HSE06 predicts that a vacant Hf site in ordered Hf₀.₅Zr₀.₅O₂ (Pc) (overall spin moment 1 μB when the defect charge is -1, 0 μB when it is -2) (remark: the host also self-traps holes; from an extrapolated curve; such barriers missed their lab check, and real ones can be far lower) has a classical h⁺ capture barrier (CCD curve crossing, q_initial = -2) of 0.04 eV.

PBEsol on HSE06 geometries gives Ga-site Os in ZB GaAs (charge 0, spin 1/2, about C3v symmetry, nucleus: As with 4 Ga at 2.45 Å, 6.12 Å from the atom with the most spin, mean of 3 alike) (remark: sensitive to the k-mesh) a local spin population from Voronoi analysis of 0.011 electrons.